Calculated properties

bare bixbyite In2O3(111), recoil ejection of O from the surface, kick along the outward normal to the O atom, which has 4 O-In bonds to the surface and lies 1.36 Å below the highest atom, 1.78 nm² cell at 0 K / r2SCAN / mean length of its O–In bonds with the surface prior to the kick 2.27 Å / Bader charge on the kicked O atom before the kick -1.27 e / mean Bader charge on the bonded In neighbors before the kick 1.88 e
amorphous-phase GeSe2, one HCl molecule, at the bottleneck of one simulation cell, centered 1.99 Å from the nearest atom of the unperturbed glass, shortest guest–host contact H···Se 2.02 Å / r2SCAN+rVV10 (remark: a learned potential made the glass; a lower path may be missing) / hop length 4.2 Å / maximum net displacement of a glass atom in the jump over the barrier 1.0 Å / hopping barrier for that one jump from its shallower minimum, using coarser settings 0.11 eV / Em of that single hop from its lower-energy site (coarser settings) 0.41 eV
fluorinated anatase TiO2(101) (5.2 nm⁻² terminal F, 5.2 nm⁻² bridging F) after O→F exchange of 3.4 O nm⁻², 2 F per O, removal of one surface atom as TiF4(g), 1.16 nm² slab cell / HSE06//r2SCAN+rVV10 (remark: not checked against measurements; a rebuilt layer, which a real surface needn't reach; an upper bound) / lowest removal energy found among the sites, with any ligands supplied by the surface 1.16 eV
an O vacancy holding one H in amorphous Ga-Sn-Zn oxide (Ga:Sn:Zn = 1:2:4), mean over sites / HSE06 (relaxed in HSE06) + transition-state theory with r2SCAN prefactors (remark: a learned potential made the glass; not checked against measurements) / log10(k/s⁻¹) of the lowest-barrier metal-to-metal H hop at 100 °C, q = +1 -7.4 / log10(k/s⁻¹) of the lowest-barrier metal-to-metal H hop at 250 °C, q = +1 -1.5 / log10(k/s⁻¹) of the lowest-barrier metal-to-metal H hop at 400 °C, q = +1 1.8
gaseous NHEt, name: ethylaminyl radical / G0W0@ωB97X-D3(BJ)//ωB97X-D3(BJ) (remark: not checked against measurements) / binding energy of occupied level 7, counted from the highest, with levels of like energy grouped 15.9 eV / binding energy of occupied level 8, counted from the highest, with levels of like energy grouped 16.4 eV / binding energy of occupied level 9, counted from the highest, with levels of like energy grouped 16.6 eV / binding energy of occupied level 10, counted from the highest, with levels of like energy grouped 20.1 eV / binding energy of occupied level 11, counted from the highest, with levels of like energy grouped 23.7 eV / binding energy of occupied level 12, counted from the highest, with levels of like energy grouped 27.1 eV
dissociation of adsorbed Si3H8 into SiH3SiHSiH3* and H* on Si-terminated MoSi2(112) (tetragonal phase) bearing 2.4 (CH3)3CN per nm², slab cell with a surface area of 1.65 nm² / rev-vdW-DF2 (remark: this method missed its lab check on clean surfaces' barriers; the barrier may be too low, as DFT didn't follow the whole path) / energy barrier for the surface reaction from the adsorbed initial state 0.80 eV / apparent activation energy relative to the gas-phase reactant 0.39 eV
Si vacancy near the SiO2 interface with fully relaxed (001)-oriented Si0.5Ge0.5, 1.8 Å into the Si0.5Ge0.5 from interface 2, at a site bonded to 1 Ge + 1 O + 2 Si / HSE06 (remark: one site in one model; not converged with the cell's size; this method missed its lab check) / effective correlation energy U for defect charge q = -1 0.45 eV
Ru substituting for Al at the coincidence interface of Al3Sc(111) with two sheets of graphene, substituting on the most open Al site, one solute atom per 0.87 nm², matched at 3:16 surface cells, rotated by 30°, graphene strained by 1.8% and 1.8% / r2SCAN+rVV10 (remark: not checked against measurements; an idealized interface, with no sites tried inside the graphene; a lower, rearranged form isn't counted) / energy of the segregated solute minus that of the solute on a substitutional site in bulk Al3Sc 0.78 eV
an extra H atom in amorphous Ta4N, in one cell, at the highest saddle of the easiest endless path, with nearby atoms Ta 1.83, Ta 1.92, Ta 1.95 Å away, without zero-point energy / PBEsol on rescaled r2SCAN geometries (remark: not checked against measurements; for H in metallic glasses such barriers are mostly above the measured ones; a learned potential made the glass) / energy barrier to permeation per permeating atom measured from gas-phase H2 0.00 eV / diffusion barrier 0.71 eV
Nb in place of one Ru atom 2.3 Å below the Ru(10-11) surface / rev-vdW-DF2 / height h of Nb above the top atoms of the bare surface -2.23 Å / Δr(Nb) relative to the lattice site 0.05 Å / r(Nb–nearest Ru) 2.55 Å / net charge on niobium (Bader partitioning) 1.23 e / Δr_max (host atoms) 0.08 Å
corundum (Al2O3), Ta_i, charge +2, spin 1/2, about Ci symmetry, nucleus: Al with 6 O at 1.80 to 2.00 Å, 2.91 Å from the atom with the most spin, mean of 2 alike / HSE06 (remark: this charge is never the stable one; the isotropic part lacks core polarization) / isotropic component of the aluminum-27 hyperfine interaction 12.2 MHz / ²⁷Al anisotropic hyperfine constant b (A∥ = a + 2b) 0.68 MHz
a single Ta adatom on Co(0001) under 3% of biaxial tension / r2SCAN+rVV10 (remark: this method missed its lab check on metal adatoms) / adatom binding energy relative to the free atom (negative = bound) -6.510 eV
bare, unpassivated (111) Cu2O, surface Cu atom (bonded to 2 H and O, and to C of the adsorbate; 0.7 Å below the adsorbate-free surface's top heavy atom) beside reacted AlEt3 (split into C4H10Al (on Cu and O) and C2H5O (with O from the slab, with no bond to the surface)), areal coverage of 0.81 per square nanometer / HSE06 ΔSCF on r2SCAN+rVV10 geometries (remark: its lab check passed, but had no case like this; another termination may be more stable; the surface is metastable, as it has a lower form; other products may be lower; less sure for a transition metal in a compound) / Cu 2p3/2 binding energy shift relative to the substrate peak 0.71 eV
bare p(2×2) buckled-dimer (100) surface of germanium modified by adding 4.7 fluorine atoms per square nanometer, recoil ejection of F from the surface, outermost F atom with 1 F-Ge bond to the surface, 5.18 eV recoil along the outward surface normal, 1.28 nm² cell, 0 K, single trajectory / r2SCAN molecular dynamics / perpendicular kinetic energy E⊥ of F at 7.81 fs 3.79 eV / perpendicular kinetic energy E⊥ of F at 17.49 fs 2.20 eV / perpendicular kinetic energy E⊥ of F at 30.19 fs 1.27 eV / perpendicular kinetic energy E⊥ of F at 43.3 fs 0.87 eV / perpendicular kinetic energy E⊥ of F at 61.89 fs 0.62 eV
Si0.5Ge0.5(100)-(2×1), with one H on each dimer atom, etch step H2O2(g) → H2O (near the surface, with no covalent bond to it) + O (on the site's neighbour Si and a further Si), with the surface's Si-Si parted (the first reaction of H2O2 near the Ge-Si back bond of (*Ge)(*Si)(*SiH)GeH), near the site: one Si that starts bonded to Si at 2.34, Si at 2.36, Si at 2.39 and Ge at 2.40 Å, 1.22 nm² cell / r2SCAN+rVV10 (remark: not checked against measurements; one random arrangement of the alloy) / ΔE_ads prior to reaction (< 0 when bound) -0.31 eV / product energy minus the sum of the isolated reactant energies -4.95 eV
amorphous Si3N4 slab bearing 4.3 NH2 and 4.3 NH per square nanometer of surface, etch step (*N)3Si(NH2) + HF(g) + H2O(g) → (*N)2SiF(NH2) + *NH + H2O(g) (HF breaking the Si-N back bond, with H2O as the proton's relay), Si center with Si-N distances of 1.72, 1.75, 1.77 and 1.77 Å before reaction, 1.77 Å bond cleaved, 1.16 nm² simulation cell / transition-state theory on RPBE//r2SCAN+rVV10 (remark: r2SCAN+rVV10 missed its lab check on barriers; a higher saddle may lie on the way; a lower path may exist; a proton is already shared or passed in the adsorbed state; its edge-sharing tetrahedra may be unusually reactive; one patch of a glass that a learned potential made; one site of one small amorphous model; the surface is metastable, as it has a lower form) / log10 of the rate constant in s⁻¹ for reaction from the adsorbed state at 25 °C -20.7 / log10 of the rate constant in s⁻¹ for reaction from the adsorbed state at 250 °C -6.2 / log10 of the rate constant in s⁻¹ for reaction from the adsorbed state at 600 °C 1.6